Simulation summary

Formula	Space group	System	Theory	Remark	Substitution energy [eV]
Y$_6$Te$_3$Se$_2$	No. 12	Se-site P, 1 in every 6 substituted	PBEsol	-	0.06
Ca5Ag2Cd	Fmmm	Hg substituting for Ag, 1 in 8	PBEsol	-	-0.55
Ta3Sn	Pm-3n	Ca substituting for Sn, 1 in 8	r²SCAN+SOC	-	3.81
PbMgKCs	No. 6	Pb-site Sb, 1 in every 12 substituted	SevenNet-l3i5 (machine-learned potential)	-	-1.06
WTaGeSi$_3$	No. 99	W-site vanadium, 1 in every 4 substituted	r2SCAN	-	-0.36
Zn$_2$HgCd$_3$S$_6$	No. 156	Cd-site Al (site 1 of 3), 1 in every 12 substituted	HSE06	doubtful: it includes the strain energy of another functional's geometry	0.09
Hf2Se3Te	P3m1	Sb substituting for Te (site 1 of 2), 1 in 8	SG4	doubtful: it includes the strain energy of another functional's geometry	1.28
Ru$_6$MgAs$_4$	No. 187	Ru-site Pt (4-fold site), 1 in every 18 substituted	PBEsol	-	-0.45
wurtz-stannite CdAg$_2$GeS$_4$	-	Ge-site Pb, 1 in every 4 substituted	PBEsol	-	1.15
InPd$_3$Ti$_2$	No. 164	Pd-site Au (next to 1 In, 6 Pd and 7 Ti), 1 in every 18 substituted	PBEsol	-	0.31
In$_4$La$_2$CaSr	No. 166	In-site Sn (14-fold site), 1 in every 16 substituted	r2SCAN	-	-0.36
tantalum diselenide	No. 187	Ta-site vanadium (site 1 of 3), 1 in every 12 substituted	rVV10	-	0.27
KRuO4	I41/a	Cs substituting for K, 1 in 4	mBEEF	doubtful: it includes the strain energy of another functional's geometry	0.10
ZnBa$_2$Si$_3$	No. 69	Zn-site Cu, 1 in every 4 substituted	HSE06	doubtful: it includes the strain energy of another functional's geometry	-0.17
magnesium aluminum oxide spinel	-	Mg-site Pt, 1 in every 8 substituted	LDA	doubtful: it includes the strain energy of another functional's geometry	9.08
AlCu$_2$Sc	No. 225	Sc-site Ta, 1 in every 8 substituted	N12	doubtful: it includes the strain energy of another functional's geometry	1.05